Simulation summary

| crystal | space group | functional | remark | ΔE<sub>mix</sub> vs. Im-3m V<sub>3</sub>W<sub>5</sub> and Im-3m V<sub>3</sub>Cr<sub>5</sub> [meV atom⁻¹] |
|---|---|---|---|---|
| W<sub>2</sub>Cr<sub>3</sub>V<sub>3</sub> | R-3m | mBEEF | doubtful: it includes the strain energy of another functional's geometry | 37.18 |